First-principles data

Task: estimate the the filling of voids (r2SCAN) result for KCaVO<sub>4</sub> [Cc, #9] (element: K).
Answer: inserted K per f.u. 1